Calculated properties

At the HSE06 on r2SCAN+rVV10 geometries level, the 180° domain wall on (010) in polar orthorhombic (Pca21) HfO2 (with the tetragonal pattern reversed and the polar layers in register, which is locally Pbca, strained across the polar axis by 0% along a and +3% along b) (remark: not checked against measurements) shows a wall energy of 4.5 mJ/m². According to HSE06 on r2SCAN+rVV10 geometries, a 180° wall with an (010) wall plane in the polar o-phase (Pca2_1) of Hf0.964Y0.018Nb0.018O2 (with the tetragonal pattern reversed and the polar layers in register, which is locally Pbca, one random arrangement of 168 sites) (remark: not checked against measurements) has a wall energy of -12 mJ/m².